{"formula": "Mo₄ZnGaC₂", "sg": "P6̄m2", "xc": "r2SCAN meta-GGA", "electronic density of states at the Fermi level N(EF) [per eV per atom]": 0.46}
{"formula": "AgPbAsTe₃", "sg": "P2₁/m", "xc": "r²SCAN+rVV10", "EFG Vzz (Ag) [×10²¹ V/m²]": -2.18, "asymmetry parameter η of the Ag EFG tensor": 0.56, "EFG Vzz (Pb) [×10²¹ V/m²]": 18.5, "asymmetry parameter η of the Pb EFG tensor": 0.10, "EFG Vzz (As) [×10²¹ V/m²]": -4.34, "asymmetry parameter η of the As EFG tensor": 0.60}
{"formula": "La3Pd12Sn", "sg": "P4/mmm", "xc": "r2SCAN meta-GGA", "mean atomic volume [Å³/atom]": 17.9}
{"formula": "NiRh14Ir", "sg": "Amm2", "xc": "r2SCAN meta-GGA", "ΔEf [eV/atom]": 0.03}
{"formula": "Sr2ZnFeO6", "sg": "Fm-3m", "xc": "r²SCAN+U", "CIELAB lightness L*": 65, "a* coordinate in CIELAB color space": 2, "b*": 12, "C* (CIELAB color)": 12}
{"formula": "RbTa2Se4", "sg": "C2/m", "xc": "r²SCAN+rVV10", "mean Bader basin volume V_Bader of Rb [Å³]": 28.2, "mean Bader basin volume V_Bader of Ta [Å³]": 14.1, "mean Bader basin volume V_Bader of Se [Å³]": 30.5}
{"formula": "ordered Zr₀.₅Ti₀.₅Mo₇", "sg": "Cmmm", "xc": "r2SCAN meta-GGA", "per-atom electron population of the occupied Zr(4d) states": 3.2, "zirconium 4d band centre (filled states only, Fermi level at zero) [eV]": -2.19, "per-atom electron population of the occupied Ti(3d) states": 2.8, "titanium 3d band centre (filled states only, Fermi level at zero) [eV]": -1.65, "per-atom electron population of the occupied Mo(4d) states": 5.2, "molybdenum 4d band centre (filled states only, Fermi level at zero) [eV]": -2.63}
{"formula": "RbKPtS₂", "sg": "Imm2", "xc": "r²SCAN+rVV10", "electron effective mass mn* (density of states) [m_0]": 3.2, "CB effective density of states at room temperature [cm^-3]": 1.4e+20, "energy of the next conduction band above the lowest one [eV]": 1.98, "hole effective mass mh* [m_0]": 1.5, "density of states effective mass of holes [m_0]": 2.9, "valence band effective density of states Nv at room temperature [cm^-3]": 1.2e+20}
{"formula": "Ta2V3Mo3", "sg": "Immm", "xc": "r2SCAN meta-GGA", "electronic density of states N(EF) with SO coupling [per eV per atom]": 0.93}
{"formula": "MgPtZn₂", "sg": "Pnma", "xc": "r2SCAN meta-GGA", "plasma frequency ωp [eV]": 4.89, "rms band velocity at the Fermi level [×10⁵ m/s]": 6.44, "product of electrical resistivity ρ and carrier mean free path λ [×10⁻¹⁶ Ω m²]": 14.2, "lowest plasma frequency ωp [eV]": 4.66, "ħω_p (max) [eV]": 5.20, "ρ × λ (best axis) [×10⁻¹⁶ Ω m²]": 12.6}
{"formula": "Na₃Dy₂AcTe₆", "sg": "C2/m", "xc": "r²SCAN+rVV10", "remark": "4f levels left out", "ΔE_hull [meV atom⁻¹]": 12, "calculated density [g/cm^3]": 5.86, "ΔHf (incl. SOC) [eV/atom]": -1.567}
{"formula": "Mg₃Pd₂Au", "sg": "P4/mmm", "xc": "r2SCAN meta-GGA", "remark": "metallic, and in good metals electrons carry most of the heat", "B/G ratio": 3.65, "compressional wave velocity [km s⁻¹]": 4.08, "transverse sound velocity [km s⁻¹]": 1.83, "mean sound speed [km s⁻¹]": 2.06, "θD [K]": 242, "theoretical minimum κL [W m⁻¹ K⁻¹]": 0.67}
{"formula": "Hf₂ZrRhAu₂Al₃", "sg": "Amm2", "xc": "r2SCAN meta-GGA", "calculated SOC-corrected band gap [eV]": 0.00}
{"formula": "Pd₆SiSb₂", "sg": "P6̄2m", "xc": "r2SCAN meta-GGA", "G [GPa]": 28.5, "modulus of elasticity [GPa]": 80.3, "ν": 0.41, "calculated density [g/cm^3]": 10.2, "bulk modulus under hydrostatic loading [GPa]": 137, "A^U": 0.37}
{"formula": "In₄Sn₃O₁₂", "sg": "P1", "measured": "In4Sn3O12 (phase not stated): optical gap 3.5 eV (film, 1e+21 carriers per cm³, 298 K, rough value, sputtered at room temperature, degenerate n-type, optical transmission)", "xc": "GW (G₀W₀@r²SCAN)", "calculated electronic band gap [eV]": 3.03}
{"formula": "C2H4N2O2", "sg": "P21/c", "xc": "r²SCAN+rVV10", "per-atom electron population of the occupied N(2p) states": 2.9, "centroid of the occupied N 2p PDOS (E_VBM = 0) [eV]": -6.53}
{"formula": "BaAg₂In₄", "sg": "Cmmm", "xc": "r2SCAN meta-GGA", "ΔEf [eV/atom]": -0.28}
{"formula": "YZn₃As₃", "sg": "Ama2", "xc": "r²SCAN with spin–orbit coupling", "spin splitting of the valence band [meV]": 6, "coefficient α of the SOC-induced valence-band spin splitting [eV Å]": 0.18, "CB spin splitting [meV]": 0.00}
{"formula": "AuAlS₂", "sg": "R3̄m", "xc": "GW (G₀W₀@r²SCAN)", "calculated direct gap Eg^dir [eV]": 3.38, "Z(VBM)": 0.78, "quasiparticle weight at the conduction band minimum": 0.82, "calculated SOC-corrected band gap [eV]": 2.77, "calculated smallest direct gap including spin–orbit coupling (SOC) [eV]": 3.16}
{"formula": "ZrTa₂Ru₃", "sg": "P4/mmm", "xc": "r2SCAN meta-GGA", "Zr-4d N(EF) per eV per Zr atom": 1.15, "Ta-5d N(EF) per eV per Ta atom": 0.50, "Ru-4d N(EF) per eV per Ru atom": 0.43}
{"formula": "Ca₃ScHf₂P₆", "sg": "C2/m", "xc": "r2SCAN meta-GGA", "CIELAB lightness L*": 69, "a* coordinate in CIELAB color space": -5, "b*": 7, "C* (CIELAB color)": 9}
{"formula": "Ga₄Al₅", "sg": "Cmmm", "xc": "r2SCAN meta-GGA", "mean Bader basin volume V_Bader of Ga [Å³]": 19.6, "mean Bader basin volume V_Bader of Al [Å³]": 14.8}
{"formula": "NiZr₄(PO₄)₆", "sg": "Pc", "xc": "r²SCAN+U", "magnetization M [μB per atom]": 0.06}
{"formula": "Cs₂SrBrCl₃", "sg": "Immm", "xc": "r²SCAN+rVV10", "VB1–VB2 splitting [eV]": 0.00}